Within transition-state theory on ωB97M-V//r²SCAN+rVV10, the reaction O-SiHMe(OEt)* + H2O → O-SiHMe(OH)* + EtOH (co-reactant's ligand exchange; following O-H* + SiHMe(OEt)2 → O-SiHMe(OEt)* + EtOH; the grafted Si is bonded to one O of the surface) on amorphous SiO2 with 4.1 OH per nm² (1.45 nm² cell) (remark: r2SCAN+rVV10 missed its lab check on barriers; one patch of a glass that a learned potential made) is found to have a log10 of the rate constant of crossing the barrier in s⁻¹ (from the adsorbed state, 300 °C) of 2.6 and a log10 of the rate constant of crossing the barrier in s⁻¹ (from the adsorbed state, 400 °C) of 3.9.